Calculated properties

- HfTiS4 [P-3m1], ε_biax = +2.4% in the (0001) plane: PET-MAD-S 1.6+D3(BJ) (machine-learned potential) E(ε) − E(0) 12.10 meV atom⁻¹, average in-plane normal stress (+ tensile, − compressive) 3.772 GPa
- Na2CsNbO4 [I-42m], ε_biax = -2% in the (001) plane: DFT-LDA E(ε) − E(0) 4.708 meV atom⁻¹, average in-plane normal stress (+ tensile, − compressive) -2.260 GPa
- SiSn [P63mc], ε_biax = +1% in the (0001) plane: GFN1-xTB (tight binding) E(ε) − E(0) 1.733 meV atom⁻¹, average in-plane normal stress (+ tensile, − compressive) 1.021 GPa
- γ-Si3N4 [Fd-3m], +1% biaxial strain in the (111) plane: MACE-MPA-0 (machine-learned potential) E(ε) − E(0) 4.538 meV atom⁻¹, average in-plane normal stress (+ tensile, − compressive) 8.406 GPa
- Ga3P2As [P3m1], ε_biax = +3% in the (0001) plane: DFT (PBEsol) E(ε) − E(0) 19.12 meV atom⁻¹, average in-plane normal stress (+ tensile, − compressive) 4.887 GPa
- ScZnAlO4 [R3m], -3.6% [0001] uniaxial strain, lateral dimensions fixed: rigid-ion Morse (force field) E(ε) − E(0) 13.54 meV atom⁻¹, tension-positive uniaxial stress -11.65 GPa
- orthorhombic zinc silicon nitride, ε_biax = +1% in the (001) plane: DFT (PBEsol) E(ε) − E(0) 2.883 meV atom⁻¹, average in-plane normal stress (+ tensile, − compressive) 4.434 GPa
- Zn2SeTe [P-4m2], +1.5% [001] uniaxial strain, lateral dimensions fixed: CHGNet 0.3.0 (machine-learned potential) E(ε) − E(0) 1.218 meV atom⁻¹, tension-positive uniaxial stress 0.905 GPa
- Zn2HgSe2Te [Cm], +1.5% [100]/[010] shear strain: DFT (PBEsol) E(ε) − E(0) 0.334 meV atom⁻¹, shear stress τ 0.299 GPa
- CuPt-ordered GaAlAs2, ε_biax = -0.75% in the (0001) plane: r2SCAN meta-GGA E(ε) − E(0) 1.458 meV atom⁻¹, average in-plane normal stress (+ tensile, − compressive) -1.327 GPa
- CuHg2GaSe4 [I-4], +2.25% [110]/[001] shear strain: r2SCAN meta-GGA E(ε) − E(0) 1.160 meV atom⁻¹, shear stress τ 0.656 GPa
- CsBi2F7 [Cmmm], +1.5% [001] uniaxial strain, lateral dimensions fixed: SOGGA E(ε) − E(0) 1.341 meV atom⁻¹, tension-positive uniaxial stress 2.059 GPa
- MnGaGe [P4/nmm], -2.4% [100] uniaxial strain, lateral dimensions fixed: r2SCAN meta-GGA (remark: doubtful) E(ε) − E(0) 2.296 meV atom⁻¹
- BeZnSeTe [Pmm2], +3.6% [001] uniaxial strain, lateral dimensions fixed: DFT (PBEsol) E(ε) − E(0) 7.973 meV atom⁻¹, tension-positive uniaxial stress 3.251 GPa
- scheelite-type scandium orthovanadate [I41/a], ε_biax = -0.75% in the (001) plane: DFT (PBEsol) E(ε) − E(0) 1.263 meV atom⁻¹, average in-plane normal stress (+ tensile, − compressive) -2.655 GPa
- Ag5Cu3 [P4/mmm], +1.5% uniaxial strain along [110]: EAM (force field) E(ε) − E(0) 0.524 meV atom⁻¹, tension-positive uniaxial stress 0.768 GPa
- layered perovskite Rb2MgF4, +3% axial strain in the [100] direction: r2SCAN meta-GGA E(ε) − E(0) 3.126 meV atom⁻¹, tension-positive uniaxial stress 2.003 GPa
- Y6Co4NiPd [I4/mmm], +1.2% axial strain in the [100] direction: PET-OMat-S (machine-learned potential) E(ε) − E(0) 0.781 meV atom⁻¹, tension-positive uniaxial stress 1.071 GPa
- MgBiSbF12 [P1], ε_biax = -1.5% in the (001) plane: r²SCAN+D3(BJ) E(ε) − E(0) 1.175 meV atom⁻¹, average in-plane normal stress (+ tensile, − compressive) -0.959 GPa
- Rb4HCl2Br [P2/m], +0.5% axial strain in the [100] direction: r2SCAN meta-GGA E(ε) − E(0) 0.044 meV atom⁻¹, tension-positive uniaxial stress 0.077 GPa
- Ga2NAs [P3m1], ε_biax = +1% in the (11-20) plane: r2SCAN meta-GGA E(ε) − E(0) 1.478 meV atom⁻¹, average in-plane normal stress (+ tensile, − compressive) 1.784 GPa
- 1T-hafnium(IV) selenide [P-3m1], +1% axial strain in the [0001] direction: r²SCAN+D3(BJ) E(ε) − E(0) 0.204 meV atom⁻¹, tension-positive uniaxial stress 0.338 GPa
- Zn5Se4Te [I-4m2], ε_biax = -2% in the (100) plane: Stillinger-Weber (force field) E(ε) − E(0) 7.778 meV atom⁻¹, average in-plane normal stress (+ tensile, − compressive) -2.637 GPa
- TiWCu [P4/nmm], ε_biax = +1.2% in the (110) plane: EAM (force field) E(ε) − E(0) 3.712 meV atom⁻¹, average in-plane normal stress (+ tensile, − compressive) 3.083 GPa
- β-cristobalite silicon dioxide [I-42d], ε_biax = +4.5% in the (100) plane: non-SCC DFTB (tight binding) E(ε) − E(0) 21.36 meV atom⁻¹, average in-plane normal stress (+ tensile, − compressive) 5.187 GPa
- beta-tin monotelluride, +2% biaxial (111) strain at constant perpendicular cell length: HISS+SOC E(ε) − E(0) 2.602 meV atom⁻¹, average in-plane normal stress (+ tensile, − compressive) 1.378 GPa
- SnSi5 [P3m1], +3% biaxial strain in the (0001) plane, other dimensions held: SCAN E(ε) − E(0) 25.69 meV atom⁻¹, average in-plane normal stress (+ tensile, − compressive) 5.754 GPa
- Hf2GeS4Se2 [Cm], -1% axial strain in the [010] direction: SevenNet-0+D3(BJ) (machine-learned potential) E(ε) − E(0) 0.640 meV atom⁻¹, tension-positive uniaxial stress -0.954 GPa
- NbVO5 [Pmn21], ε_biax = +1.6% in the (001) plane: r2SCAN meta-GGA E(ε) − E(0) 3.339 meV atom⁻¹, average in-plane normal stress (+ tensile, − compressive) 2.460 GPa
- InGaY2N4 [R3m], +3.6% axial strain in the [11-20] direction: r2SCAN meta-GGA E(ε) − E(0) 6.975 meV atom⁻¹, tension-positive uniaxial stress 3.694 GPa
- Sb4Se3 [R-3m], +1% uniaxial strain along [1-100]: rev-vdW-DF2 E(ε) − E(0) 0.499 meV atom⁻¹, tension-positive uniaxial stress 0.539 GPa
- silicon monophosphide [P-3m1], ε_biax = +2% in the (0001) plane: DFT-LDA E(ε) − E(0) 8.049 meV atom⁻¹, average in-plane normal stress (+ tensile, − compressive) 3.136 GPa